Computed values

- Ba2 O3 Sr1 (Immm): r²SCAN vibrational Helmholtz energy A_vib at 50 K 33 meV atom⁻¹, vibrational Helmholtz energy A_vib at 100 K 29 meV atom⁻¹, vibrational Helmholtz energy A_vib at 200 K 9 meV atom⁻¹, vibrational Helmholtz energy A_vib at 298 K -20 meV atom⁻¹, vibrational Helmholtz energy A_vib at 600 K -154 meV atom⁻¹, vibrational Helmholtz energy A_vib at 1000 K -390 meV atom⁻¹
- Mn1 Pt1 Se4 (C2/m): r²SCAN+rVV10 vibrational Helmholtz energy A_vib at 50 K 30 meV atom⁻¹, vibrational Helmholtz energy A_vib at 100 K 25 meV atom⁻¹, vibrational Helmholtz energy A_vib at 200 K 6 meV atom⁻¹, vibrational Helmholtz energy A_vib at 298 K -25 meV atom⁻¹, vibrational Helmholtz energy A_vib at 600 K -162 meV atom⁻¹, vibrational Helmholtz energy A_vib at 1000 K -404 meV atom⁻¹
- Au1 I4 O12 Rb1 (C2): r²SCAN vibrational Helmholtz energy A_vib at 50 K 61 meV atom⁻¹, vibrational Helmholtz energy A_vib at 100 K 57 meV atom⁻¹, vibrational Helmholtz energy A_vib at 200 K 42 meV atom⁻¹, vibrational Helmholtz energy A_vib at 298 K 19 meV atom⁻¹, vibrational Helmholtz energy A_vib at 600 K -88 meV atom⁻¹, vibrational Helmholtz energy A_vib at 1000 K -285 meV atom⁻¹
- Ca1 Sr3 Te4 (Cmmm): r²SCAN+rVV10 vibrational Helmholtz energy A_vib at 50 K 18 meV atom⁻¹, vibrational Helmholtz energy A_vib at 100 K 11 meV atom⁻¹, vibrational Helmholtz energy A_vib at 200 K -17 meV atom⁻¹, vibrational Helmholtz energy A_vib at 298 K -57 meV atom⁻¹, vibrational Helmholtz energy A_vib at 600 K -225 meV atom⁻¹, vibrational Helmholtz energy A_vib at 1000 K -508 meV atom⁻¹
- Rb5SiO4(OH) (C2/m): r²SCAN vibrational Helmholtz energy A_vib at 50 K 67 meV atom⁻¹, vibrational Helmholtz energy A_vib at 100 K 62 meV atom⁻¹, vibrational Helmholtz energy A_vib at 200 K 44 meV atom⁻¹, vibrational Helmholtz energy A_vib at 298 K 16 meV atom⁻¹, vibrational Helmholtz energy A_vib at 600 K -106 meV atom⁻¹, vibrational Helmholtz energy A_vib at 1000 K -323 meV atom⁻¹
- Cr1 Li3 O4 (P2_12_12_1): r²SCAN+U vibrational Helmholtz energy A_vib at 50 K 77 meV atom⁻¹, vibrational Helmholtz energy A_vib at 100 K 76 meV atom⁻¹, vibrational Helmholtz energy A_vib at 200 K 69 meV atom⁻¹, vibrational Helmholtz energy A_vib at 298 K 56 meV atom⁻¹, vibrational Helmholtz energy A_vib at 600 K -18 meV atom⁻¹, vibrational Helmholtz energy A_vib at 1000 K -171 meV atom⁻¹
- Sm1 Zn12 (I4/mmm): r²SCAN vibrational Helmholtz energy A_vib at 50 K 24 meV atom⁻¹, vibrational Helmholtz energy A_vib at 100 K 19 meV atom⁻¹, vibrational Helmholtz energy A_vib at 200 K -4 meV atom⁻¹, vibrational Helmholtz energy A_vib at 298 K -39 meV atom⁻¹, vibrational Helmholtz energy A_vib at 600 K -189 meV atom⁻¹, vibrational Helmholtz energy A_vib at 1000 K -447 meV atom⁻¹
- N2 Sr1 Zn2 (P-3m1): r²SCAN vibrational Helmholtz energy A_vib at 50 K 49 meV atom⁻¹, vibrational Helmholtz energy A_vib at 100 K 47 meV atom⁻¹, vibrational Helmholtz energy A_vib at 200 K 34 meV atom⁻¹, vibrational Helmholtz energy A_vib at 298 K 13 meV atom⁻¹, vibrational Helmholtz energy A_vib at 600 K -93 meV atom⁻¹, vibrational Helmholtz energy A_vib at 1000 K -291 meV atom⁻¹
- MgTiRh4Zn2 (P4/mmm): r²SCAN vibrational Helmholtz energy A_vib at 50 K 34 meV atom⁻¹, vibrational Helmholtz energy A_vib at 100 K 32 meV atom⁻¹, vibrational Helmholtz energy A_vib at 200 K 15 meV atom⁻¹, vibrational Helmholtz energy A_vib at 298 K -11 meV atom⁻¹, vibrational Helmholtz energy A_vib at 600 K -135 meV atom⁻¹, vibrational Helmholtz energy A_vib at 1000 K -359 meV atom⁻¹
- Ag1 Bi1 Ca1 (P6_3mc): r²SCAN+rVV10 vibrational Helmholtz energy A_vib at 50 K 18 meV atom⁻¹, vibrational Helmholtz energy A_vib at 100 K 11 meV atom⁻¹, vibrational Helmholtz energy A_vib at 200 K -19 meV atom⁻¹, vibrational Helmholtz energy A_vib at 298 K -60 meV atom⁻¹, vibrational Helmholtz energy A_vib at 600 K -230 meV atom⁻¹, vibrational Helmholtz energy A_vib at 1000 K -516 meV atom⁻¹
- Ga1 O1 P1 Sr1 (P6_3mc): r²SCAN vibrational Helmholtz energy A_vib at 50 K 46 meV atom⁻¹, vibrational Helmholtz energy A_vib at 100 K 43 meV atom⁻¹, vibrational Helmholtz energy A_vib at 200 K 29 meV atom⁻¹, vibrational Helmholtz energy A_vib at 298 K 6 meV atom⁻¹, vibrational Helmholtz energy A_vib at 600 K -106 meV atom⁻¹, vibrational Helmholtz energy A_vib at 1000 K -312 meV atom⁻¹
- Cl8 K1 Rb3 Tl4 (R-3m): r²SCAN+rVV10 vibrational Helmholtz energy A_vib at 50 K 14 meV atom⁻¹, vibrational Helmholtz energy A_vib at 100 K 4 meV atom⁻¹, vibrational Helmholtz energy A_vib at 200 K -31 meV atom⁻¹, vibrational Helmholtz energy A_vib at 298 K -78 meV atom⁻¹, vibrational Helmholtz energy A_vib at 600 K -266 meV atom⁻¹, vibrational Helmholtz energy A_vib at 1000 K -575 meV atom⁻¹
- In4As3P (P-43m): r²SCAN+rVV10 vibrational Helmholtz energy A_vib at 50 K 29 meV atom⁻¹, vibrational Helmholtz energy A_vib at 100 K 24 meV atom⁻¹, vibrational Helmholtz energy A_vib at 200 K 2 meV atom⁻¹, vibrational Helmholtz energy A_vib at 298 K -31 meV atom⁻¹, vibrational Helmholtz energy A_vib at 600 K -175 meV atom⁻¹, vibrational Helmholtz energy A_vib at 1000 K -426 meV atom⁻¹
- F6 Mg1 Zn2 (P-31m): r²SCAN vibrational Helmholtz energy A_vib at 50 K 52 meV atom⁻¹, vibrational Helmholtz energy A_vib at 100 K 50 meV atom⁻¹, vibrational Helmholtz energy A_vib at 200 K 40 meV atom⁻¹, vibrational Helmholtz energy A_vib at 298 K 21 meV atom⁻¹, vibrational Helmholtz energy A_vib at 600 K -77 meV atom⁻¹, vibrational Helmholtz energy A_vib at 1000 K -264 meV atom⁻¹
- Na4Al3Ge3O12Br sodalite: r²SCAN vibrational Helmholtz energy A_vib at 50 K 72 meV atom⁻¹, vibrational Helmholtz energy A_vib at 100 K 70 meV atom⁻¹, vibrational Helmholtz energy A_vib at 200 K 60 meV atom⁻¹, vibrational Helmholtz energy A_vib at 298 K 42 meV atom⁻¹, vibrational Helmholtz energy A_vib at 600 K -47 meV atom⁻¹, vibrational Helmholtz energy A_vib at 1000 K -219 meV atom⁻¹
- Ca2 Lu1 Nb1 O6 (P2_1/c): r²SCAN vibrational Helmholtz energy A_vib at 50 K 60 meV atom⁻¹, vibrational Helmholtz energy A_vib at 100 K 58 meV atom⁻¹, vibrational Helmholtz energy A_vib at 200 K 48 meV atom⁻¹, vibrational Helmholtz energy A_vib at 298 K 30 meV atom⁻¹, vibrational Helmholtz energy A_vib at 600 K -62 meV atom⁻¹, vibrational Helmholtz energy A_vib at 1000 K -241 meV atom⁻¹
- Cs3In2Cl9 (R-3c): r²SCAN+rVV10 vibrational Helmholtz energy A_vib at 50 K 23 meV atom⁻¹, vibrational Helmholtz energy A_vib at 100 K 16 meV atom⁻¹, vibrational Helmholtz energy A_vib at 200 K -11 meV atom⁻¹, vibrational Helmholtz energy A_vib at 298 K -49 meV atom⁻¹, vibrational Helmholtz energy A_vib at 600 K -210 meV atom⁻¹, vibrational Helmholtz energy A_vib at 1000 K -484 meV atom⁻¹
- MgAs2O6 (P-31m): r²SCAN vibrational Helmholtz energy A_vib at 50 K 85 meV atom⁻¹, vibrational Helmholtz energy A_vib at 100 K 84 meV atom⁻¹, vibrational Helmholtz energy A_vib at 200 K 79 meV atom⁻¹, vibrational Helmholtz energy A_vib at 298 K 69 meV atom⁻¹, vibrational Helmholtz energy A_vib at 600 K 4 meV atom⁻¹, vibrational Helmholtz energy A_vib at 1000 K -135 meV atom⁻¹
- Cd1 Dy1 Ni4 (F-43m): r²SCAN vibrational Helmholtz energy A_vib at 50 K 30 meV atom⁻¹, vibrational Helmholtz energy A_vib at 100 K 26 meV atom⁻¹, vibrational Helmholtz energy A_vib at 200 K 8 meV atom⁻¹, vibrational Helmholtz energy A_vib at 298 K -22 meV atom⁻¹, vibrational Helmholtz energy A_vib at 600 K -156 meV atom⁻¹, vibrational Helmholtz energy A_vib at 1000 K -393 meV atom⁻¹
- Ba1 Ga1 Sb1 (P3m1): r²SCAN+rVV10 vibrational Helmholtz energy A_vib at 50 K 18 meV atom⁻¹, vibrational Helmholtz energy A_vib at 100 K 11 meV atom⁻¹, vibrational Helmholtz energy A_vib at 200 K -17 meV atom⁻¹, vibrational Helmholtz energy A_vib at 298 K -58 meV atom⁻¹, vibrational Helmholtz energy A_vib at 600 K -227 meV atom⁻¹, vibrational Helmholtz energy A_vib at 1000 K -510 meV atom⁻¹
- FeSi (Pm-3m): r²SCAN vibrational Helmholtz energy A_vib at 50 K 58 meV atom⁻¹, vibrational Helmholtz energy A_vib at 100 K 58 meV atom⁻¹, vibrational Helmholtz energy A_vib at 200 K 51 meV atom⁻¹, vibrational Helmholtz energy A_vib at 298 K 36 meV atom⁻¹, vibrational Helmholtz energy A_vib at 600 K -47 meV atom⁻¹, vibrational Helmholtz energy A_vib at 1000 K -215 meV atom⁻¹
- I1 Nd3 S8 Si2 (C2/c): r²SCAN vibrational Helmholtz energy A_vib at 50 K 42 meV atom⁻¹, vibrational Helmholtz energy A_vib at 100 K 38 meV atom⁻¹, vibrational Helmholtz energy A_vib at 200 K 20 meV atom⁻¹, vibrational Helmholtz energy A_vib at 298 K -6 meV atom⁻¹, vibrational Helmholtz energy A_vib at 600 K -130 meV atom⁻¹, vibrational Helmholtz energy A_vib at 1000 K -351 meV atom⁻¹
- LiCaAlF6 (P-31c): r²SCAN vibrational Helmholtz energy A_vib at 50 K 61 meV atom⁻¹, vibrational Helmholtz energy A_vib at 100 K 60 meV atom⁻¹, vibrational Helmholtz energy A_vib at 200 K 51 meV atom⁻¹, vibrational Helmholtz energy A_vib at 298 K 34 meV atom⁻¹, vibrational Helmholtz energy A_vib at 600 K -54 meV atom⁻¹, vibrational Helmholtz energy A_vib at 1000 K -227 meV atom⁻¹
- ScIn2CrO6 (R3): r²SCAN+U vibrational Helmholtz energy A_vib at 50 K 66 meV atom⁻¹, vibrational Helmholtz energy A_vib at 100 K 65 meV atom⁻¹, vibrational Helmholtz energy A_vib at 200 K 57 meV atom⁻¹, vibrational Helmholtz energy A_vib at 298 K 43 meV atom⁻¹, vibrational Helmholtz energy A_vib at 600 K -39 meV atom⁻¹, vibrational Helmholtz energy A_vib at 1000 K -204 meV atom⁻¹